First-principles data

r2SCAN gives Si-site Ni impurity at the Frank partial bounding an extrinsic stacking fault in silicon (Fd-3m) (Burgers vector 1/3⟨111⟩, line along ⟨110⟩, fault plane (111), core structure: 5/7 ring, with every atom fourfold, one defect per 15.4 Å of line) (remark: not checked against measurements) a transition level above the bulk valence band (+1/0, in the bulk) of 0.09 eV and a transition level above the bulk valence band (0/-1, in the bulk) of 0.42 eV.